* otherwise H-covered Si(110), loss peak (mostly the symmetric Si-H stretch of SiH2 bonded to C and Si) in the infrared difference spectrum (after less before, reacting groups only, field normal to the surface, 20 cm-1 line width) of the step SiH2CH3* → SiH* + CH4(g) (at two bonded surface atoms (Si-SiH2CH3 and Si-H)), 1.3 nm² cell: r2SCAN+rVV10 (remark: not checked against measurements; this method's intensities are noisy on Si and Ge, and weak ones by twofold or more; the product may have lower forms) IR band strength lost per cell, taken as that of one line with the same peak amplitude 6.1 km/mol
* surface-hydroxylated α-Al2O3(0001) with bridge-bonded OH at an areal density of 15.3 nm⁻², loss peak (mostly the bend of OH bonded to two Al and Hf) in the infrared difference spectrum (after less before, reacting groups only, field normal to the surface, 20 cm-1 line width) of the step O-HfCl3* + H2O → O-HfCl2(OH)* + HCl (earlier: HfCl4 binds at O-H and loses Cl as HCl), cell area 1.4 nm²: r2SCAN+rVV10 (remark: not checked against measurements; the product may have lower forms) IR band strength lost per cell, taken as that of one line with the same peak amplitude 48 km/mol
* amorphous SiO2 with 4.1 OH/nm², loss peak (mostly the O-H stretch of OH bonded to Si; the lower in wavenumber of 2 such) in the infrared difference spectrum (after less before, reacting groups only, field normal to the surface, 20 cm-1 line width) of the step O-H* + SiHCl3 → O-SiHCl2* + HCl, cell area 1.5 nm²: r2SCAN+rVV10 (remark: not checked against measurements; one small patch, and a learned potential made the glass; the product may have lower forms) IR band strength lost per cell, taken as that of one line with the same peak amplitude 5.3 km/mol
* bare Ru(0001), loss peak (mostly the antisymmetric deformation of CH3 bonded to N) in the infrared difference spectrum (after less before, reacting groups only, field normal to the surface, 20 cm-1 line width) of the step NMe2* + H* → HNMe2 (earlier: HNMe2 dissociates at a bond to H), 1.0 nm² cell: r2SCAN+rVV10 (remark: not checked against measurements; the product may have lower forms) IR band strength lost per cell, taken as that of one line with the same peak amplitude 1.1 km/mol
* β-Si3N4(0001) with 6.0 NH2/nm² and 6.0 NH/nm², loss peak (mostly the antisymmetric N-H stretch of weakly hydrogen-bonded NH2 bonded to Si) in the infrared difference spectrum (after less before, reacting groups only, field normal to the surface, 20 cm-1 line width) of the step N-H* + SiMe3Cl → N-SiMe2Cl* + CH4, cell area 1.5 nm²: r2SCAN+rVV10 (remark: not checked against measurements; the product may have lower forms) IR band strength lost per cell, taken as that of one line with the same peak amplitude 5.8 km/mol